Computed values

Formula & Symmetry & Case & Theory & Remark & Result \\
\hline
Co2PtNi8 & C2/m & (100) surface, 6.1 Å film & r2SCAN & - & surface formation energy 2.74 J/m2 \\
Zr$_2$BN & Cmcm & (001) slab, thickness t = 9.5 Å & HSE12s & doubtful: it includes the strain energy of another functional's geometry & surface formation energy 2.70 J/m2 \\
SrNiH$_6$ & R$\bar{3}$m & - & MACE-MPA-0+D3(BJ) (machine-learned potential) & - & C$_{44}$ 23.28 GPa; Poisson's ratio (Voigt–Reuss–Hill average) 0.279; polycrystalline longitudinal sound velocity 4.754 km/s; transverse acoustic velocity v$_T$ in polycrystalline form 2.634 km/s; Debye characteristic temperature from elastic data 418.1 K \\
Pt$_3$Ni$_4$ & Immm & (010) slab, thickness t = 7.1 Å & r2SCAN & - & surface formation energy 2.29 J/m2 \\